According to r2SCAN+rVV10, the (11-23) surface of HfGeS3 [R3c] has a specific surface energy of 0.56 J m⁻².